First-principles data

Formula, Symmetry, System, Method, Result
La₃Zn₂Al, -, "film, in (110) orientation,, roughly 13 angstroms thick", DFT (PBEsol), density of states within about 0.2 eV of the Fermi level 0.880 states/eV per atom
Ga₃N₂P(112̄0) surface, P3m1, thickness t = 8.5 Å, r2SCAN meta-GGA, ionization energy 5.07 eV
Pt₃GeBi₅, -, "film, in (101̄0) orientation,, around 11 Å in thickness, indices relative to the ordered structure's axes, outermost Bi exchanged for As", DFT (PBEsol), mean distance to the nearest neighbour 2.570 Å; height between the outermost atoms 8.717 Å; distance from a replaced site to the nearest atom of the rest of the film 2.438 Å
Y₂SiS(110) surface, I4₁/amd, thickness t = 9.9 Å, r²SCAN+SOC, surface energy 1.47 J/m2
TiNbAl2, P4/mmm, "neutral Nb vacancy, 32-atom cell, from the pure elements", r2SCAN meta-GGA, formation energy 1.84 eV
Y₅Hf₃N₈, R3̄m, -, DFT (PBEsol), density of states within about 0.4 eV of the Fermi level 0.188 states/eV per atom
InGaAlSb₃, Amm2, "point defect Zn_Al, 1 of 4 replaced", r2SCAN meta-GGA, density of states within about 0.4 eV of the Fermi level 0.331 states/eV per atom
ScAuAg(110) surface, I4mm, thickness t = 7.4 Å, r²SCAN+SOC, density of states within about 0.2 eV of the Fermi level 0.667 states/eV per atom